First-principles data

Formula & Symmetry & System & Method & Remark & Result \\
\hline
VCl3 & P-31m & - & LDA & - & D(E) averaged from about 0.2 eV below to about 0.2 eV above E_F 1.039 states/eV per atom; spin polarization around the Fermi energy 100 %; maximum atom-resolved spin moment 1.821 μ_B \\
InZnLa₂ & P4/mmm & - & PBEsol & - & D(E) averaged from about 0.2 eV below to about 0.2 eV above E_F 0.924 states/eV per atom; average electron speed at the Fermi level 2.926 10⁵ m/s; G_VRH 22.71 GPa; aggregate Young's modulus Y (VRH) 59.44 GPa; second-order elastic constant C11 68.16 GPa; second-order elastic constant C12 42.35 GPa \\
InAg₂(010) & Pnma & film thickness 4.2 Å & r2SCAN+SOC & doubtful & D(E) averaged from about 0.2 eV below to about 0.2 eV above E_F 0.267 states/eV per atom \\
CuLa₂Si(11-20) & R3m & film thickness 4.2 Å & r2SCAN & - & D(E) averaged from about 0.2 eV below to about 0.2 eV above E_F 0.857 states/eV per atom \\
Ga₂ZnMgSr & I-4m2 & - & PBEsol & - & D(E) averaged from about 0.2 eV below to about 0.2 eV above E_F 0.401 states/eV per atom \\
Y₄SiAs₂Se(100) & I-4m2 & film thickness 14.3 Å & SOGGA & - & D(E) averaged from about 0.2 eV below to about 0.2 eV above E_F 0.174 states/eV per atom \\
Ru₂GeSn(110) & P4/mmm & film thickness 4.4 Å & optB88-vdW & - & D(E) averaged from about 0.2 eV below to about 0.2 eV above E_F 1.549 states/eV per atom \\
MoNiB2 & - & (001) film, about 13 Å thick (on the ordered crystal's own axes), with Pt for the outermost Ni & HSE06 & - & D(E) averaged from about 0.2 eV below to about 0.2 eV above E_F 0.249 states/eV per atom \\
Hf₄GeSi(101) & P4/mcc & film thickness 10.2 Å & r2SCAN & - & D(E) averaged from about 0.2 eV below to about 0.2 eV above E_F 0.549 states/eV per atom \\
PtIr & P4/nmm & - & r2SCAN+SOC & - & D(E) averaged from about 0.2 eV below to about 0.2 eV above E_F 1.045 states/eV per atom; average electron speed at the Fermi level 4.291 10⁵ m/s \\
GaNiYb(001) & Pnma & film thickness 14.7 Å & r2SCAN & doubtful & D(E) averaged from about 0.2 eV below to about 0.2 eV above E_F 1.594 states/eV per atom \\
Sn₃Au₃K(001) & Pmmn & film thickness 9.3 Å & HSE06 & - & D(E) averaged from about 0.2 eV below to about 0.2 eV above E_F 0.355 states/eV per atom \\
La5In3 & I4/mcm & (101) surface, 13.8 Å film & HISS & - & D(E) averaged from about 0.2 eV below to about 0.2 eV above E_F 0.720 states/eV per atom \\
Al₂CuNi₃(110) & P4/mmm & film thickness 8.2 Å & PBEsol & - & D(E) averaged from about 0.2 eV below to about 0.2 eV above E_F 0.510 states/eV per atom \\
Cu₂CaBaSi₂(11-20) & P-3m1 & film thickness 4.1 Å & LDA & - & D(E) averaged from about 0.2 eV below to about 0.2 eV above E_F 1.001 states/eV per atom \\
Ru₃WTi₄ & P4/mmm & - & HSE06 & - & D(E) averaged from about 0.2 eV below to about 0.2 eV above E_F 0.369 states/eV per atom \\
Ni₃GeSi & P-6m2 & - & PBEsol & - & D(E) averaged from about 0.2 eV below to about 0.2 eV above E_F 0.442 states/eV per atom; G_VRH 71.62 GPa; aggregate Young's modulus Y (VRH) 190.9 GPa; second-order elastic constant C11 296.8 GPa; second-order elastic constant C12 182.5 GPa; second-order elastic constant C13 102.2 GPa \\
AgPd₄(001) & Immm & film thickness 13.8 Å & HSE06 & - & D(E) averaged from about 0.2 eV below to about 0.2 eV above E_F 0.904 states/eV per atom \\
Ti₈Si(100) & I4/mmm & film thickness 4.3 Å & HSE06 & - & D(E) averaged from about 0.2 eV below to about 0.2 eV above E_F 0.690 states/eV per atom \\
Mo₃Ti(110) & Fm-3m & film thickness 11.0 Å & LDA & doubtful & D(E) averaged from about 0.2 eV below to about 0.2 eV above E_F 0.891 states/eV per atom \\
Sn₄Au(110) & I4₁/a & film thickness 4.4 Å & BEEF-vdW & doubtful & D(E) averaged from about 0.2 eV below to about 0.2 eV above E_F 0.313 states/eV per atom \\
In₂Ge(110) & Fm-3m & film thickness 11.9 Å & PBEsol & - & D(E) averaged from about 0.2 eV below to about 0.2 eV above E_F 0.575 states/eV per atom \\
TiIrGe & Pnma & (001) surface, 7.3 Å film & HSE06 & - & D(E) averaged from about 0.2 eV below to about 0.2 eV above E_F 0.391 states/eV per atom \\
PdTiGe(11-20) & P-6m2 & film thickness 8.5 Å & PBEsol & - & D(E) averaged from about 0.2 eV below to about 0.2 eV above E_F 0.843 states/eV per atom \\
Ag₂Pt₃ & R-3m & - & optB86b-vdW & - & D(E) averaged from about 0.2 eV below to about 0.2 eV above E_F 0.851 states/eV per atom \\
CuWTa₂(110) & P4/mmm & film thickness 4.6 Å & HSE03 & - & D(E) averaged from about 0.2 eV below to about 0.2 eV above E_F 0.775 states/eV per atom \\
PtTa₅(110) & C2/m & film thickness 6.3 Å & BEEF-vdW & - & D(E) averaged from about 0.2 eV below to about 0.2 eV above E_F 0.881 states/eV per atom \\
Ti₂SbTe₂ & R-3m & nanosheet, N = 3 layers & r2SCAN+D3(BJ) & - & D(E) averaged from about 0.2 eV below to about 0.2 eV above E_F 0.598 states/eV per atom \\
SrPt2Zn4 & P42/mnm & (001) surface, 10.3 Å film & HISS & - & D(E) averaged from about 0.2 eV below to about 0.2 eV above E_F 0.228 states/eV per atom \\
Au₆PdMg(110) & Fmmm & film thickness 7.0 Å & PBEsol & - & D(E) averaged from about 0.2 eV below to about 0.2 eV above E_F 0.397 states/eV per atom \\
Ag₂H₂F₅(010) & Immm & film thickness 9.6 Å & optPBE-vdW & - & D(E) averaged from about 0.2 eV below to about 0.2 eV above E_F 0.586 states/eV per atom \\
Ni₄PtFe₂(010) & Cm & film thickness 6.4 Å & PBEsol & - & D(E) averaged from about 0.2 eV below to about 0.2 eV above E_F 1.038 states/eV per atom; spin polarization around the Fermi energy -64.25 %; maximum atom-resolved spin moment 3.055 μ_B \\